First-principles data

* hexagonal Ta₂AlC (P6₃/mmc, No. 194), B bound to the C vacancy: DFT-r2SCAN (remark: not checked against measurements; the lowest interstitial has a host atom off its site, which may take a high barrier to reach; in the undisturbed crystal it would dissolve less, bind to vacancies more strongly and perhaps move faster) log10 of the vacancies per host atom needed to trap half of the B (100 °C) -40.4, log10 of the vacancies per host atom needed to trap half of the B (400 °C) -22.3, log10 of the vacancies per host atom needed to trap half of the B (800 °C) -13.9
* tetragonal TiAlN₂ (I4₁/amd, No. 141), B bound to the Al vacancy: PBEsol on rescaled r2SCAN geometries (remark: not checked against measurements; the lone vacancy reconstructs, with one Ti atom moved from its own site to a site of Al) log10 of the vacancies per host atom needed to trap half of the B (100 °C) -56.4, log10 of the vacancies per host atom needed to trap half of the B (400 °C) -31.3, log10 of the vacancies per host atom needed to trap half of the B (800 °C) -19.7
* cubic ScAl (Pm3̄m, No. 221), B bound to the Al vacancy: DFT-r2SCAN (remark: not checked against measurements) log10 of the vacancies per host atom needed to trap half of the B (100 °C) -10.3, log10 of the vacancies per host atom needed to trap half of the B (400 °C) -6.1, log10 of the vacancies per host atom needed to trap half of the B (800 °C) -4.2
* trigonal divanadium nitride (V₂N) (P3̄1m, No. 162), B bound to the N vacancy, lowest in energy of the symmetry-distinct N sites: RPBE on rescaled r2SCAN geometries (remark: not checked against measurements; the lowest interstitial has a host atom off its site, which may take a high barrier to reach; in the undisturbed crystal it would dissolve less, bind to vacancies more strongly and perhaps move faster) log10 of the vacancies per host atom needed to trap half of the B (100 °C) -25.4, log10 of the vacancies per host atom needed to trap half of the B (400 °C) -14.2, log10 of the vacancies per host atom needed to trap half of the B (800 °C) -9.0